Formula & Symmetry & Functional & Formation energy per atom [eV/atom] \\
\hline
MgTeTi & P3m1 & r2SCAN+rVV10 & -0.5 \\